formula & space group & theory & theoretical density [g/cm3] & energy relative to competing phases [meV/atom] & cohesive energy [eV atom⁻¹] & electronic density of states at the Fermi level N(E$_{F}$) [per eV per atom] \\
\hline
CoPt3Bi8 & P2/m & r²SCAN+rVV10 & 12.60 & 50 & 3.80 & 0.32 \\
BaPb$_{2}$Bi$_{2}$ intermetallic & I4/mmm & r²SCAN+rVV10 & 8.84 & 70 & 3.13 & 0.51 \\